crystal  space group  system  theory  near-Fermi-level density of states (DOS, window half-width ≈ 0.4 eV) [states/eV per atom]
Ti4C3Bi  P63/mmc  N substituting for C (site 1 of 2), 16.7% N  DFT (r2SCAN)  0.497